DFT results

[DFT (r2SCAN)] stannite-type Cu2HgSiTe4: lattice parameter a = 6.152 Å, c = 11.85 Å, theoretical density = 6.416 g/cc, nearest-neighbor distance averaged over all atoms = 2.596 Å [measured: a = 6.092, c = 11.831 Å (tetragonal), density = 6.551 g/cm³ (stannite, 300 K, X-ray)]
[DFT-PBE] 21R-SiC [R3m], +1.5% uniaxial strain along [0001]: lattice parameter a = 3.091 Å, c = 53.94 Å, theoretical density = 3.132 g/cc, nearest-neighbor distance averaged over all atoms = 1.899 Å, shortest bond length from C to its first coordination sphere = 1.898 Å, distance from C to its farthest first-shell neighbor = 1.925 Å [measured: unstrained SiC (21R, R3m): a = 3.08, c = 52.89 Å; unstrained SiC (4-layer polytype, P63mc): density = 3.21 g/cm³ (ceramic, sintered, mixed 4H/6H, powder with 0.6 wt% O)]
[DFT (LDA)] Zn2GeSiN4 [P21], -0.5% biaxial strain in the (001) plane: lattice parameter a = 5.280 Å, length of lattice vector b = 5.040 Å, c = 6.294 Å, theoretical density = 5.701 g/cc, nearest-neighbor distance averaged over all atoms = 1.827 Å, shortest bond length from N to its first coordination sphere = 1.740 Å
[DFT (r2SCAN)] Mo1 S6 V2 [#136], at p = 5 GPa: lattice parameter a = 5.666 Å, c = 9.583 Å, theoretical density = 4.213 g/cc, nearest-neighbor distance averaged over all atoms = 2.253 Å, shortest bond length from Mo to its first coordination sphere = 2.348 Å, distance from Mo to its farthest first-shell neighbor = 2.456 Å
[DFT-PBE] Co4 Pb2 Sr1 [#69]: lattice parameter a = 7.822 Å, length of lattice vector b = 11.71 Å, c = 11.78 Å
[DFT-PBEsol] Cu2 F5 Li1 [#63], +1.2% [001] uniaxial strain: lattice parameter a = 3.819 Å, length of lattice vector b = 10.27 Å, c = 9.839 Å, theoretical density = 3.944 g/cc, nearest-neighbor distance averaged over all atoms = 1.915 Å, shortest bond length from F to its first coordination sphere = 1.885 Å
[DFT-PBE] C1 Mo1 N1 Ti1 [#156], +1% [0001] uniaxial strain: lattice parameter a = 2.938 Å, c = 5.541 Å, theoretical density = 6.806 g/cc, nearest-neighbor distance averaged over all atoms = 2.157 Å, shortest bond length from Mo to its first coordination sphere = 2.173 Å, distance from Mo to its farthest first-shell neighbor = 2.245 Å
[PBE+U] Ag2 F5 Ni1 [#15]: lattice parameter a = 11.30 Å, length of lattice vector b = 5.475 Å, c = 7.529 Å, conventional unit-cell parameter β = 109.5 deg